DFT results

Formula  Space group  System  Method  Remark  Result
single Zr atom on suspended single-layer 1H-MoS2 with one V_S in the top face  -  adsorption from the upper side, 80 sheet atoms per supercell  HSE06+rVV10 on r2SCAN+rVV10 geometries  -  HOMO energy relative to the vacuum level on the atom's side -5.87 eV; lowest unoccupied molecular orbital (LUMO) energy with respect to the vacuum on the atom's side of the sheet -3.90 eV
Ru(0001) (clean surface)  -  bis(ethylcyclopentadienyl)ruthenium adsorbed on a full inhibitor layer of trimethoxy(propyl)silane (bound by Si(nPr)(OMe)3 → SiC6H15O3* + ½ H2; 1.9 per nm²), less one molecule per cell,, A = 1.57 nm² per cell  transition-state theory on optB88-vdW//r2SCAN+rVV10  not checked against measurements; with estimated vibrations  Arrhenius activation energy of molecular desorption at 250 °C 1.43 eV; log10(k_des/s⁻¹) for molecular desorption at 150 °C 1.4; log10(k_des/s⁻¹) for molecular desorption at 250 °C 4.7; log10(k_des/s⁻¹) for molecular desorption at 350 °C 6.9
gas-phase negative ion formation via e⁻ + CHF2CF2CHF2 → CHF2CF2CHF + F⁻  -  parent molecule: 1,1,2,2,3,3-hexafluoropropane  r2SCAN-D4//ωB97X-D3(BJ)  not checked against measurements  reaction threshold energy from thermochemistry at 0 K 1.55 eV
Ge  Fd-3m, cubic  biaxial tension, ε_xx = ε_yy, σ_zz = 0, z ⊥ (100)  GGA-PBEsol  -  true stress averaged over the two in-plane directions at ε_biax = 0.8% 0.96 GPa; true stress averaged over the two in-plane directions at ε_biax = 2% 2.29 GPa; true stress averaged over the two in-plane directions at ε_biax = 4% 4.19 GPa; true stress averaged over the two in-plane directions at ε_biax = 6% 5.68 GPa; true stress averaged over the two in-plane directions at ε_biax = 8% 6.95 GPa; true stress averaged over the two in-plane directions at ε_biax = 10% 7.74 GPa
Au  Fm-3m, cubic  sheared along [11-2] on (111), cell otherwise free to relax  r²SCAN  -  elastic strain energy per atom at a shear strain of 17.5% 8.0 meV per atom
vitreous CaMgSi2O6  -  reaction Si-O + H2O → Si-OH + H-O of one molecule with one Si-O bond, lowest identified by screening such bonds  r2SCAN on r2SCAN+rVV10 geometries  barely checked against measurements; a learned potential made the glass; probably about 0.2 eV too low, to judge by coupled cluster on molecules; the search is unsure in glasses with a metal  transition-state energy relative to the gas-phase molecule and pristine glass -0.02 eV
MoO2Cl2* on m-HfO2(001) fluorinated with 7.6 bridging F per nm²  -  molecularly adsorbed at 0.95 per nm²  ωB97M-V//r2SCAN+rVV10  not checked against measurements; partly dissociated, with a bond stretched by over 18%; one of several forms of this termination; the surface is metastable, as it has a lower form  adsorption energy, negative when adsorption is favourable -2.25 eV
gas-phase ion-pair formation e⁻ + InMe2(NC4H8) → InMe(NC4H8)⁺ + CH3⁻ + e⁻  -  ligand: pyrrolidino  PBE0-D3(BJ)//ωB97X-D3(BJ)  not checked against measurements  reaction threshold energy from thermochemistry at 0 K 8.70 eV
Mo  Im-3m, cubic  vacancy-trapped hydrogen  PBEsol on rescaled r2SCAN geometries  not checked against measurements  common logarithm of the vacancy content per matrix atom that puts half of the H in H–vacancy complexes at 100 °C -16.1; common logarithm of the vacancy content per matrix atom that puts half of the H in H–vacancy complexes at 400 °C -9.3; common logarithm of the vacancy content per matrix atom that puts half of the H in H–vacancy complexes at 800 °C -6.3
the aqueous cleavage of the Si-O bond of Si(OH)F2-OSiH3 (a cluster model of SiO2) by H2O2 (keeping its O-O bond)  -  3 further explicit waters, etchant at 1 mol/L, associative path  DLPNO-CCSD(T)/CBS//B3LYP-D4 plus ωB97M-V/SMD solvation  this method missed its lab check  Gibbs free energy of the product complex relative to the separated reactants at 25 °C 57.3 kJ mol⁻¹
CH3O(ads) → HCHO(ads) + H(ads) on Si-terminated tetragonal WSi2(112)  -  -  harmonic transition-state theory on RPBE//rev-vdW-DF2  -  log10 of the forward rate coefficient in s⁻¹ at 200 °C -5.7; log10 of the forward rate coefficient in s⁻¹ at 300 °C -2.6; log10 of the forward rate coefficient in s⁻¹ at 400 °C -0.3; log10(k_rev/s⁻¹) at 300 °C, per site at unit coverages 1.5
amorphous InGaZnO4 quenched at 270 K/ps  -  In atom (bonded to 6 O; to 5 O without the defect; 3.95 Å from the defect) at interstitial H (charge -1; as H on metal; nearest metals Ga at 1.6 Å, Zn at 2.3 Å, Zn at 2.5 Å, In at 3.1 Å and Ga at 3.1 Å)  r²SCAN  such values missed their lab check, which had only other elements; a learned potential made the glass; usually not the lowest form at this charge  nuclear quadrupole interaction constant C_Q(¹¹⁵In) -213 MHz; quadrupole asymmetry parameter η 0.76
In-Zn-O in the amorphous phase (In:Zn at. ratio 1:2)  -  O atom (bonded to 2 In and 2 Zn; 2.49 Å from the defect) at an O vacancy holding two H (charge 0; as two H on metals; the missing O was bonded to 4 In; nearest metals In at 2.3 Å, In at 2.6 Å, In at 2.6 Å, In at 2.8 Å and Zn at 3.0 Å)  r²SCAN  such values missed their lab check; a learned potential made the glass  ¹⁷O NMR quadrupolar coupling parameter C_Q 2.87 MHz; quadrupole asymmetry parameter η 0.09
reactant complex for gas-phase oxidative addition of H2O to Co(CO)2(NO) to give CoH(OH)(CO)2(NO)  -  calculated as a singlet  ωB97X-D3(BJ)  spin-contaminated  O–H separation for the bond that undergoes scission in the reaction 0.97 angstrom; oxygen-hydrogen bond order from Mayer analysis for the bond that the reaction breaks 0.98; d(Co–O) for the bond formed by the reaction 2.20 angstrom; Mayer bond order (MBO) of the Co–O bond created during the reaction 0.24; d(Co–H) for the bond formed by the reaction 2.65 angstrom; Mayer bond order (MBO) of the Co–H bond created during the reaction 0.00
gas-phase reaction ZrMe → Zr + Me  -  -  a collision-limit estimate on ωB97M(2)//PBE0-D3(BJ)  not checked against measurements; a ground state's spin is unsure; spin-orbit coupling is treated only roughly  common logarithm of an upper bound on the high-pressure-limit rate constant in s⁻¹ at 200 °C -11.8; common logarithm of an upper bound on the high-pressure-limit rate constant in s⁻¹ at 300 °C -7.0; common logarithm of an upper bound on the high-pressure-limit rate constant in s⁻¹ at 400 °C -3.7
amorphous Si2N2O surface terminated with 1.7 NH2, 3.4 OH and 3.4 NH groups per nm²  -  reaction O-H* + HfCp(NMe2)3 → O-Hf(NMe2)3* + CpH (HfCp(NMe2)3 = (cyclopentadienyl)tris(dimethylamido)hafnium), A = 1.18 nm² per cell  r2SCAN+rVV10  one patch of a glass that a learned potential made; the slab has a lower form  H–C separation at the saddle point for the bond that forms 1.29 angstrom; Hf–O separation at the saddle point for the bond that forms 2.24 angstrom; O–H separation at the saddle point for the bond that breaks 1.35 angstrom; lower limit of the transition-state imaginary frequency 717 cm-1
ZnO  -  zinc–oxygen divacancy (V_Zn–V_O), charge +2, spin 1, about Cs symmetry, nucleus: O with 3 Zn at 1.90 to 1.91 Å, 3.38 Å from the atom with the most spin  HSE  -  Fermi contact hyperfine coupling a_iso of ¹⁷O -6.79 MHz; ¹⁷O axial hyperfine parameter b with A∥ = a + 2b -4.98 MHz; C_Q(¹⁷O) 1.92 MHz; η 0.06; integrated spin magnetization in the atom's Voronoi volume 0.067 electrons; s-projected spin magnetization within the atom's PAW sphere 0.002 electrons
Si(100)-(2×1) slab fully H-capped at the dimers, one H per dimer atom  -  etch step (*Si)2(*SiH)SiH + H2O(g) + H2O(g) → (*Si)2(*SiH)Si(OH) + H2(g) + H2O(g) (H2O replacing H, with a second H2O as the proton's relay), surface area of 1.18 nm² per cell  transition-state theory on ωB97M-V//r2SCAN+rVV10 with a CCSD(T) cluster correction  r2SCAN+rVV10 missed its lab check on barriers  lg(k/s⁻¹) at 25 °C, reactant already adsorbed -15.4; lg(k/s⁻¹) at 250 °C, reactant already adsorbed -4.5; lg(k/s⁻¹) at 600 °C, reactant already adsorbed 1.2
gaseous RuOF2  -  name: difluorooxoruthenium  ωB97M-V without VV10//ωB97X-D3(BJ)  not checked against measurements  static isotropic electronic polarizability α_iso 5.57 Å³
intermediate of the gas-phase silylation Rh(C2H4)2(acac) + Si2H6 → Rh(C2H4)2(SiH3) + SiH3OC(CH3)(CHC(CH3)(O))  -  singlet, whose only reacting bonds are the old Rh-O and the new Rh-Si; acac: acetylacetonate  r2SCAN-D4//ωB97X-D3(BJ)  not checked against measurements  H_rel (298 K, separated reactants as zero) -51.2 kJ mol⁻¹
short-circuited Re(0001)/wurtzite AlN(0001)/Re(0001) capacitor  -  8 cation planes thick, hcp Re strained to fit the film, abrupt single-domain model, planes counted from the interface that the polarization points away from  r2SCAN+rVV10  not checked against measurements  out-of-plane polar cation–anion displacement in cation layer 7 0.59 angstrom; out-of-plane polar cation–anion displacement in cation layer 8 0.63 angstrom
amorphous In-Ga-Zn oxide (In:Ga:Zn = 5:1:6)  -  O atom (bonded to 3 In and 1 Zn; to 3 In without the defect; 3.34 Å from the defect) at an O vacancy (charge 0; the missing O was bonded to 4 In; nearest metals In at 1.5 Å, In at 2.1 Å, In at 2.2 Å, In at 2.6 Å and Zn at 3.7 Å)  r²SCAN  such values missed their lab check; a learned potential made the glass; the sign means little, as η is near 1  ¹⁷O NMR quadrupolar coupling parameter C_Q -2.80 MHz; quadrupole asymmetry parameter η 0.99
outward diffusion of C at the Ru/Si-terminated CsCl-type RuSi(110) surface  -  1.4 × 10¹⁴ C atoms/cm², migration from the most favorable site 2.15–4.3 Å deep to the most favorable one no deeper than 2.15 Å  r2SCAN+rVV10 on rescaled rev-vdW-DF2 geometries  not checked against measurements  overall energy barrier without zero-point correction 2.08 eV
trisilylamine adsorbed on amorphous Al2O3 with 7.2 OH per nm²  -  molecularly adsorbed at 0.90 per nm²  HSE06-D3//r2SCAN+rVV10  not checked against measurements; one small patch, and a learned potential made the glass; the surface is metastable, as it has a lower form  adsorption energy, negative when adsorption is favourable -1.03 eV
wurtzite ZnO doped with 8.33% Ca on the cation sites  -  film orientation (0001), +1% biaxial strain, single quasi-random Zn44Ca4O48 supercell, mono-domain  r2SCAN+rVV10  not checked against measurements  e33 1.69 C/m2; e31 -0.60 C/m2; e15 -0.45 C/m2; e31,f -1.71 C/m2
bare Ta(110)  -  surface Ta atom (bonded to 10 Ta, and to O of the adsorbate; level with the adsorbate-free surface's top heavy atom; one of 3 alike) beside the adsorbed product of the step Ru(dmbd)(CO)3 → Ru(dmbd)(CO)2* + CO* (dmbd = 2,3-dimethylbutadiene), coverage 0.81 per nm²  RPBE ΔSCF on r2SCAN+rVV10 geometries  its lab check passed, but had no case like this; the product may have lower forms  Ta 4f7/2 core-electron binding energy (CEBE) from E_F on a scale anchored to one measured line 22.14 eV; ΔBE(Ta 4f7/2) vs. the substrate peak 0.57 eV
HfZrO4  Cmmm  Si on Zr's site  DD-RSH-CAM  this charge state isn't settled  distance between Si and its nearest neighbor O in the +4 charge state 1.59 angstrom; Δr(Si) from the lattice site, q = +4 0.80 angstrom; distance between Si and its nearest neighbor O in the +1 charge state 1.77 angstrom; Δr(Si) from the lattice site, q = +1 0.19 angstrom; distance between Si and its nearest neighbor O in the 0 charge state 1.84 angstrom; Δr(Si) from the lattice site, q = 0 0.01 angstrom
cyclo[CH(SiCl3)CHCHCHCH](a) → Cp(a) + SiCl3(a) step on a TaSi2(10-12) slab with Si termination  -  -  r2SCAN+rVV10//rev-vdW-DF2  not checked against measurements  energy change of the surface reaction, each species adsorbed on its own -0.16 eV
vacancy-compensated Y-doped ZrO2 (monoclinic, P21/c) with 6.25% Y on cation sites and 1.56% vacancies on O sites  -  epitaxially strained to the (001) plane of the polar phase at 0% biaxial strain, in its own lowest-energy orientation, single Zr30Y2O63 SQS  r²SCAN  not checked against measurements  computed electronic band gap (counting any defect levels) 4.13 eV
In-Ga-O in the amorphous phase (In:Ga at. ratio 1:5)  -  O atom (bonded to 3 Ga at 1.83 to 2.14 Å), no defects, quench #2  HSE06 on r2SCAN geometries  such values missed their lab check; a learned potential made the glass  ¹⁷O NMR quadrupolar coupling parameter C_Q 5.02 MHz
pair of neutral Br and Tl atoms in vacuum  -  lowest state identified, spin-unrestricted SCF  scalar-relativistic MP2  unlike r2SCAN's  net number of unpaired electrons at 0.5 Å 2; net number of unpaired electrons at 0.6 Å 0.00; net number of unpaired electrons at 0.7 Å 0.00
gas-phase reaction MoOI4 → MoOI3 + I  -  -  a collision-limit estimate on PBE0-D3(BJ)  not checked against measurements  common logarithm of an upper bound on the high-pressure-limit rate constant in s⁻¹ at 200 °C 7.3; common logarithm of an upper bound on the high-pressure-limit rate constant in s⁻¹ at 300 °C 9.0; common logarithm of an upper bound on the high-pressure-limit rate constant in s⁻¹ at 400 °C 10.2